tetragonal InAlBi2 (I-42d, #122) by RPBE -> RPBE ΔE_ads(*H) 0.52 eV
ZrZnGa2 (P4/mmm), (111) surface by RPBE -> RPBE ΔE_ads(*H) -0.176 eV
RbCuIn6 (P4/mmm), (100) surface, slab: large by RPBE (remark: relaxed again to a volume 11% larger than its try's) -> RPBE ΔE_ads(*H) 0.14 eV
monoclinic La4Co2Sn5 (C2/m, #12), (20-1) surface by RPBE -> RPBE ΔE_ads(*H) -0.74 eV
tetragonal V2O(PO4), (001) surface by RPBE -> RPBE ΔE_ads(*H) -0.29 eV
orthorhombic MnNi5 (Cmmm, #65), (131) surface by RPBE -> RPBE ΔE_ads(*H) -0.45 eV, RPBE ΔE_ads(*N) -0.03 eV, RPBE adsorption energy difference E_ads(H) − E_ads(N) -0.427 eV
monoclinic Co2Al9 (P2_1/c, #14), (111) surface by RPBE -> RPBE ΔE_ads(*H) -0.281 eV, adsorption energy of CO calculated with the RPBE functional -1.82 eV, energy of adsorption of H minus that of CO using the Hammer–Hansen–Nørskov revised PBE (RPBE) functional 1.54 eV
tetragonal TiTaMo (I4mm, #107), (001) surface, slab: large by RPBE -> RPBE ΔE_ads(*H) -0.594 eV